First-principles data

According to one-shot HSE06 on r²SCAN+rVV10 orbitals and geometries, a freestanding (011)-oriented HfO₂ thin film 8 cation layers thick, cut from the ferroelectric orthorhombic Pca2_1 phase (bulk P ∥ c, 1×2 cell, 1 × [OH⁻(ads) on the +P face, H⁺(ads) on the −P face] per 74 Å² cell) (remark: not checked against measurements; the bare film is only metastable; sensitive to the arrangement of H) has a change in ionization potential relative to the bare film (from the bulk VBM, averaged over both surfaces) of 0.48 eV.

According to HSE06 on r²SCAN+rVV10 geometries, a freestanding (110)-oriented tetragonal Hf₀.₅Zr₀.₅O₂ (P42/nmc) thin film with a thickness of 6 cation layers (indexed with a = 3.6 Å, b = 3.6 Å, c = 5.2 Å, alternating Hf/Zr layers, coverage of 3 H₂O per 26 Å² surface cell on each side) (remark: not checked against measurements; the bare film is only metastable; some molecules are loosely bound and turn easily; sensitive to the arrangement of H) has a change in ionization potential relative to the bare film (from the bulk VBM, averaged over both surfaces) of -1.97 eV.